Simulation summary

We ran DD-r2SCAN on the V_Ga–Cd_Ga center in wurtzite gallium nitride (space group No. 186) (μ_tot(q = +2) = 2 μB, μ_tot(q = +1) = 1 μB) (remark: the same atoms are lower as another defect; such values missed their lab check) and found that its vertical PL energy, conduction band electron captured by the defect at q = +2 is 2.19 eV, its vertical photoionization energy for electron emission from charge state +1 is 3.58 eV, its vertical emission energy for radiative capture of a hole by the defect in charge state +1 is 0.11 eV and its vertical optical transition energy for hole ionization at q = +2 is 1.50 eV. We ran HISS on the V_C–Al_Si center in 4H-silicon carbide (C at the h site, Si at the k site, total moment 0 μB for q = +1 and 1 μB for q = 0, metastable geometry for q = +1) (remark: such values missed their lab check) and found that its vertical PL energy, conduction band electron captured by the defect at q = +1 is 0.93 eV, its vertical photoionization energy for electron emission from charge state 0 is 1.92 eV, its vertical emission energy for radiative capture of a hole by the defect in charge state 0 is 1.76 eV and its vertical optical transition energy for hole ionization at q = +1 is 2.75 eV. We ran HISS on Sn on Si's site next to interstitial H in α-quartz SiO2 (space group P3221) (net spin 1 μB at charge 0 and 0 μB at charge -1) (remark: it has rearranged away from the named sites; such values missed their lab check) and found that its vertical PL energy, conduction band electron captured by the defect at q = 0 is 1.87 eV, its vertical photoionization energy for electron emission from charge state -1 is 5.36 eV, its vertical emission energy for radiative capture of a hole by the defect in charge state -1 is 3.61 eV and its vertical optical transition energy for hole ionization at q = 0 is 7.11 eV. When Cr_Al in w-aluminum nitride (μ_tot(q = +1) = 2 μB, μ_tot(q = 0) = 3 μB) is calculated with r2SCAN (remark: such energies were too low in their lab check), the vertical PL energy, conduction band electron captured by the defect at q = +1 is 1.85 eV, the vertical photoionization energy for electron emission from charge state 0 is 3.46 eV, the vertical emission energy for radiative capture of a hole by the defect in charge state 0 is 1.45 eV and the vertical optical transition energy for hole ionization at q = +1 is 3.06 eV. We ran HSE06 on the V_O–Ga_Hf center in ordered Hf0.5Zr0.5O2 (space group No. 7) (O site, CN = 2 Hf + 1 Zr, ⟨d⟩ = 2.11 Å, M = 1 μB (q = 0) and 0 μB (q = -1)) (remark: one charge is never the lowest (negative U); such energies were too low in their lab check) and found that its vertical PL energy, conduction band electron captured by the defect at q = 0 is 0.69 eV and its vertical photoionization energy for electron emission from charge state -1 is 4.00 eV. When the H_i–V_As center in zinc-blende gallium arsenide (μ_tot(q = +1) = 1 μB, μ_tot(q = 0) = 0 μB) is calculated with DD-r2SCAN (remark: one charge is never the lowest (negative U); such values missed their lab check), the vertical PL energy, conduction band electron captured by the defect at q = +1 is 0.23 eV and the vertical optical transition energy for hole ionization at q = +1 is 1.11 eV. When interstitial H in BN (space group F-43m) (net spin 0 μB at charge +1 and 1 μB at charge 0) is calculated with HSE06 (remark: such energies were too low in their lab check), the vertical PL energy, conduction band electron captured by the defect at q = +1 is 0.89 eV, the vertical photoionization energy for electron emission from charge state 0 is 2.63 eV, the vertical emission energy for radiative capture of a hole by the defect in charge state 0 is 3.16 eV and the vertical optical transition energy for hole ionization at q = +1 is 4.90 eV. When Rh_Ti in tetragonal strontium titanate (space group No. 140) (μ_tot(q = +2) = 3 μB, μ_tot(q = +1) = 2 μB) is calculated with HISS (remark: depends on the cell's size; may include a distortion of the host itself; such values missed their lab check), the vertical PL energy, conduction band electron captured by the defect at q = +2 is 2.59 eV and the vertical optical transition energy for hole ionization at q = +2 is 1.47 eV. When the F_i–Li_Zn center in monoclinic InGaZnO4 (IGZO) (space group No. 10) (ordered cation arrangement, net magnetization 2 μB (q = 0), 1 μB (q = -1)) is calculated with r2SCAN (remark: the same atoms are lower as another defect; such energies were too low in their lab check), the vertical PL energy, conduction band electron captured by the defect at q = 0 is 0.87 eV and the vertical optical transition energy for hole ionization at q = 0 is 0.92 eV. When the C_i–Sn_Si center in diamond cubic silicon (μ_tot(q = +1) = 1 μB, μ_tot(q = 0) = 0 μB) is calculated with r2SCAN (remark: such energies were too low in their lab check), the vertical PL energy, conduction band electron captured by the defect at q = +1 is 0.56 eV, the vertical photoionization energy for electron emission from charge state 0 is 0.72 eV and the vertical optical transition energy for hole ionization at q = +1 is 0.22 eV. We ran r2SCAN on Co_La in hexagonal lanthanum oxide (total spin moment of 3 μB in the -1 charge state and 2 μB in the -2 charge state, with a metastable structure in the -1 charge state) (remark: it has rearranged away from the named sites; the host also self-traps holes; such energies were too low in their lab check) and found that its vertical emission energy for radiative capture of a hole by the defect in charge state -2 is 1.65 eV and its vertical optical transition energy for hole ionization at q = -1 is 3.65 eV. We ran HSE06 on Te_O in bixbyite indium oxide (space group No. 206) (μ_tot(q = +5) = 1 μB, μ_tot(q = +4) = 0 μB) (remark: one charge is never the lowest (negative U); it has rearranged away from the named sites; an unsure charge correction; such energies were too low in their lab check) and found that its vertical PL energy, conduction band electron captured by the defect at q = +5 is 1.10 eV. When the C_Si–B_Si center in β-silicon nitride (total spin moment of 2 μB in the +1 charge state and 1 μB in the 0 charge state, with a metastable structure in the +1 charge state) is calculated with r2SCAN (remark: one charge would lose its carrier to a band; such energies were too low in their lab check), the vertical PL energy, conduction band electron captured by the defect at q = +1 is 4.34 eV and the vertical optical transition energy for hole ionization at q = +1 is 0.65 eV. When Se_O in β-gallium oxide (O site, CN = 4 (Ga), d_avg = 2.01 Å, M = 1 μB (q = +5), 0 μB (q = +4)) is calculated with DD-r2SCAN (remark: it has rearranged away from the named sites; one charge is never the lowest (negative U); an unsure charge correction; such values missed their lab check), the vertical PL energy, conduction band electron captured by the defect at q = +5 is 2.79 eV. We ran HSE06 on the V_C–Sn_C center in diamond (carbon) (μ_tot(q = -1) = 1 μB, μ_tot(q = -2) = 0 μB) (remark: such energies were too low in their lab check) and found that its vertical PL energy, conduction band electron captured by the defect at q = -1 is 2.16 eV, its vertical photoionization energy for electron emission from charge state -2 is 2.24 eV, its vertical emission energy for radiative capture of a hole by the defect in charge state -2 is 3.05 eV and its vertical optical transition energy for hole ionization at q = -1 is 3.13 eV. We ran r2SCAN on the O_i–V_Ge center in germanium-I (μ_tot(q = 0) = 0 μB, μ_tot(q = -1) = 1 μB) (remark: depends on the cell's size; such energies were too low in their lab check) and found that its vertical PL energy, conduction band electron captured by the defect at q = 0 is 0.22 eV, its vertical photoionization energy for electron emission from charge state -1 is 0.36 eV, its vertical emission energy for radiative capture of a hole by the defect in charge state -1 is 0.09 eV and its vertical optical transition energy for hole ionization at q = 0 is 0.22 eV. When Ni_Si in sinoite (disilicon dinitride oxide) (μ_tot(q = +1) = 5 μB, μ_tot(q = 0) = 4 μB) is calculated with r2SCAN (remark: the spin is unsure; one charge would lose its carrier to a band; such energies were too low in their lab check), the vertical PL energy, conduction band electron captured by the defect at q = +1 is 5.16 eV and the vertical optical transition energy for hole ionization at q = +1 is 0.47 eV. When a vacancy of Zn next to interstitial H in wurtzite ZnO (space group P63mc) (net spin 2 μB at charge +1 and 1 μB at charge 0) is calculated with DD-r2SCAN (remark: such values missed their lab check), the vertical PL energy, conduction band electron captured by the defect at q = +1 is 1.60 eV, the vertical photoionization energy for electron emission from charge state 0 is 3.33 eV and the vertical optical transition energy for hole ionization at q = +1 is 1.75 eV. We ran r2SCAN on Mg on Hf's site next to Ti on Hf's site in monoclinic HfO2 (space group P21/c) (net spin 0 μB at charge -2 and 1 μB at charge -3) (remark: the pair isn't bound at some charges; the host also self-traps holes; such energies were too low in their lab check) and found that its vertical emission energy for radiative capture of a hole by the defect in charge state -3 is 2.99 eV. We ran HISS on V_O in fluorite ceria (μ_tot(q = +1) = 1 μB, μ_tot(q = 0) = 2 μB) (remark: such values missed their lab check) and found that its vertical PL energy, conduction band electron captured by the defect at q = +1 is 0.24 eV, its vertical photoionization energy for electron emission from charge state 0 is 2.20 eV, its vertical emission energy for radiative capture of a hole by the defect in charge state 0 is 2.07 eV and its vertical optical transition energy for hole ionization at q = +1 is 4.03 eV. We ran HSE06 on Zr_Al in alpha-alumina (μ_tot(q = +1) = 0 μB, μ_tot(q = 0) = 1 μB) (remark: such energies were too low in their lab check) and found that its vertical PL energy, conduction band electron captured by the defect at q = +1 is 0.80 eV, its vertical photoionization energy for electron emission from charge state 0 is 3.14 eV, its vertical emission energy for radiative capture of a hole by the defect in charge state 0 is 4.97 eV and its vertical optical transition energy for hole ionization at q = +1 is 7.32 eV. When F on O's site in cubic Y2O3 (space group Ia-3) (net spin 1 μB at charge 0 and 0 μB at charge -1, in a metastable form at charge -1) is calculated with DD-r2SCAN (remark: a lower electronic state was found; the host also self-traps holes; such values missed their lab check), the vertical emission energy for radiative capture of a hole by the defect in charge state -1 is 5.42 eV. When Y_Ge in rutile germanium dioxide (space group No. 136) (μ_tot(q = +1) = 2 μB, μ_tot(q = 0) = 1 μB) is calculated with DD-r2SCAN (remark: such values missed their lab check), the vertical PL energy, conduction band electron captured by the defect at q = +1 is 2.70 eV and the vertical optical transition energy for hole ionization at q = +1 is 2.30 eV. When Ni_Ga in zinc-blende gallium phosphide (space group No. 216) (μ_tot(q = -1) = 2 μB, μ_tot(q = -2) = 1 μB) is calculated with HISS (remark: such values missed their lab check), the vertical PL energy, conduction band electron captured by the defect at q = -1 is 0.53 eV, the vertical photoionization energy for electron emission from charge state -2 is 0.86 eV, the vertical emission energy for radiative capture of a hole by the defect in charge state -2 is 1.68 eV and the vertical optical transition energy for hole ionization at q = -1 is 2.02 eV. When V_Mg in rock-salt magnesium oxide (μ_tot(q = +2) = 4 μB, μ_tot(q = +1) = 3 μB) is calculated with HSE06 (remark: the spin is unsure; such energies were too low in their lab check), the vertical PL energy, conduction band electron captured by the defect at q = +2 is 5.58 eV and the vertical optical transition energy for hole ionization at q = +2 is 0.96 eV. We ran HISS on N_O in anatase titanium dioxide (space group No. 141) (total spin moment of 1 μB in the +6 charge state and 0 μB in the +5 charge state, with a metastable structure in the +5 charge state) (remark: it has rearranged away from the named sites; one charge is never the lowest (negative U); an unsure charge correction; such values missed their lab check) and found that its vertical PL energy, conduction band electron captured by the defect at q = +6 is 0.16 eV and its vertical photoionization energy for electron emission from charge state +5 is 4.05 eV. We ran DD-r2SCAN on Pt_Zr in monoclinic zirconia (μ_tot(q = 0) = 0 μB, μ_tot(q = -1) = 1 μB) (remark: one charge is never the lowest (negative U); such values missed their lab check) and found that its vertical PL energy, conduction band electron captured by the defect at q = 0 is 0.93 eV and its vertical photoionization energy for electron emission from charge state -1 is 3.94 eV. When V_F in fluorite calcium fluoride (μ_tot(q = 0) = 1 μB, μ_tot(q = -1) = 0 μB) is calculated with DD-r2SCAN (remark: such values missed their lab check), the vertical PL energy, conduction band electron captured by the defect at q = 0 is 0.42 eV, the vertical photoionization energy for electron emission from charge state -1 is 3.05 eV, the vertical emission energy for radiative capture of a hole by the defect in charge state -1 is 9.72 eV and the vertical optical transition energy for hole ionization at q = 0 is 12.35 eV.